ScTiSi [P4/nmm, no. 129] / optPBE-vdW / density of states N(E) averaged over approximately EF ± 0.2 eV: 0.882 states/eV per atom / Voigt–Reuss–Hill shear modulus: 52.74 GPa / E_VRH: 135.0 GPa / elastic stiffness c11: 141.6 GPa / elastic stiffness c12: 95.89 GPa / elastic stiffness c13: 58.46 GPa
TaMo6(100) [I4/mmm, no. 139], 4.7 Å film / HISS / WF: 3.58 eV
Ta2WMn [Fm-3m], (110) surface, 4.4 Å film / DFT-LDA / density of states N(E) averaged over approximately EF ± 0.2 eV: 1.219 states/eV per atom
Al2Ga4NP3As2 [Pm, no. 6] / WC (remark: doubtful: it includes the strain energy of another functional's geometry) / ΔE_mix vs. Pm Ga6NP3As2 and Pm Al6NP3As2: 4.273 meV per atom
low cristobalite (SiO2), Pd replacing Si, 1 in 8 / HSE06 hybrid DFT / calculated E_gap (HOMO-LUMO): 1.838 eV / total spin moment ms of the cell: 2 μ_B / largest single-site spin moment (m_max): 0.732 μ_B
La2Co2O5 [C2/c, no. 15] / HSE06 hybrid DFT / formation enthalpy: -2.55 eV/atom
ZrP2O6F2 [P-3m1, no. 164] / r2SCAN meta-GGA / effective mass of electrons: 1.14 m_e
Co2AlSi [Fm-3m], (110) surface, 3.9 Å film / BEEF-vdW / calculated band-gap energy: 0.00 eV
stannite Cu2HgGeS4, Pt replacing Cu, 1 in 8 / AM05 (remark: doubtful: it includes the strain energy of another functional's geometry) / substitutional energy: 1.46 eV
InSn5 [Cmmm], (010) surface, 21.6 Å film / HSE06 hybrid DFT / calculated band-gap energy: 0.00 eV
TiW2AgAl5(010) [Fmm2, no. 42], 20.2 Å film / SG4 / density of states N(E) averaged over approximately EF ± 0.2 eV: 0.710 states/eV per atom
YInSnBr6 [P312, no. 149] / r2SCAN meta-GGA / elastic stiffness c13: 10.64 GPa / elastic stiffness c33: 13.73 GPa / elastic stiffness c44: 5.52 GPa / VRH Poisson's ratio: 0.374 / speed of sound (longitudinal, polycrystalline): 2.272 km/s / transverse sound velocity vt of the polycrystalline aggregate: 1.020 km/s